Calculated properties

GW (G0W0@PBE) gives FeAsCl (space group Pmn21) a calculated minimum direct band gap of 0.523 eV.

PBEsol gives KAgO (space group I4/mmm) an orientationally averaged effective hole mass (harmonic average) of 2.998 m₀.

LDA predicts that MnP-type NiSi (space group Pnma) (-1.2% biaxial strain in the (001) plane) has a near-Fermi-level density of states (DOS, window half-width ≈ 0.2 eV) of 0.266 states/eV per atom, a strain energy of 3.489 meV/atom and a direction-averaged in-plane stress σip (positive for tension) of -4.176 GPa.

vdW-DF-C09 gives Na4AsBr (space group I4/mmm) (-3% (001) biaxial strain) (remark: without LO-TO splitting) a top zone-centre optical mode of 249 cm^-1.

LDA predicts that Ag3In4Sn (space group Pm) (-1% uniaxial strain along [001]) has a calculated E_gap of 0.00 eV.

SevenNet-l3i5 (machine-learned potential) gives ordered Ca0.5Ba0.5ZrO3 (space group Amm2) (remark: without LO-TO splitting) a top zone-centre optical mode of 742 cm^-1.

GFN1-xTB (tight binding) gives W2MoS6 (space group P3m1) (+3% biaxial strain in the (0001) plane) (remark: doubtful: it relaxed to a cell whose proportions differ from the given one's by over 8%) a frequency of the lowest Γ-point optical mode (negative values denote imaginary frequencies) of 19.94 cm^-1.

PBEsol gives ordered Ge0.75Si0.25 (space group Cm) (-3% (001) biaxial strain) (remark: doubtful: the gap is so narrow that the bands may be crossed or inverted) a calculated minimum direct band gap of 0.184 eV.

PBE gives Ba2NiB6O12 (space group R-3) (remark: doubtful) an orientationally averaged effective hole mass (harmonic average) of 6.223 m₀.

HSE06@PBE predicts that a freestanding sheet of SbNbC2 (remark: doubtful) has an ionization potential of 6.13 eV.

LAK gives SiGe (space group P3m1) (-0.8% biaxial strain in the (0001) plane) a calculated minimum direct band gap of 1.162 eV.

PBEsol predicts that TiMoN2 (space group P63/mmc) (-2% (0001) biaxial strain) has a calculated E_gap of 0.00 eV.